According to r2SCAN-D4//PBE0-D3(BJ), the gas-phase reaction SiF3(OtBu) → SiF3 + OtBu (remark: not checked against measurements) has a bond dissociation enthalpy (BDE) at 298 K of 502.3 kJ mol⁻¹. At the ωB97M-V//PBE0-D3(BJ) level, the gas-phase reaction Hf(NMe2)3(OH) → Hf(NMe2)3 + OH (remark: not checked against measurements) shows a bond dissociation enthalpy (BDE) at 298 K of 558.2 kJ mol⁻¹, a reaction Gibbs energy, ΔrG, at T = 298 K and p = 1 bar of 519 kJ mol⁻¹, a reaction Gibbs energy, ΔrG, at T = 500 K and p = 1 bar of 491 kJ mol⁻¹ and a reaction Gibbs energy, ΔrG, at T = 700 K and p = 1 bar of 465 kJ mol⁻¹. At the PBE0-D3(BJ) level, the gas-phase reaction ZnMe(NMe2) → ZnMe + NMe2 (remark: not checked against measurements) shows a bond dissociation enthalpy (BDE) at 298 K of 273.2 kJ mol⁻¹ and an entropy of reaction, ΔS_rxn (T = 298 K, P = 1 bar) of 162 J/(mol K). According to r2SCAN-D4//PBE0-D3(BJ), the gas-phase reaction LaCp3 → LaCp2 + Cp (remark: not checked against measurements) has a bond dissociation enthalpy (BDE) at 298 K of 396.6 kJ mol⁻¹. According to PBE0-D3(BJ), the gas-phase reaction TiMe2 → TiMe + Me has a bond dissociation enthalpy (BDE) at 298 K of 253.9 kJ mol⁻¹ and an entropy of reaction, ΔS_rxn (T = 298 K, P = 1 bar) of 127 J/(mol K). According to ωB97M(2)//PBE0-D3(BJ), the gas-phase reaction InF3(py) → InF3 + pyridine (py: pyridine) (remark: this method missed its lab check) has a bond dissociation enthalpy (BDE) at 298 K of 155.4 kJ mol⁻¹. According to ωB97M(2)//PBE0-D3(BJ), the gas-phase reaction SnCpCl3 → SnCl3 + Cp (remark: not checked against measurements) has a bond dissociation enthalpy (BDE) at 298 K of 230.1 kJ mol⁻¹. At the ωB97M(2)//PBE0-D3(BJ) level, the gas-phase reaction SiMe3(O2CH) → SiMe3 + O2CH (remark: not checked against measurements) shows a bond dissociation enthalpy (BDE) at 298 K of 525.6 kJ mol⁻¹.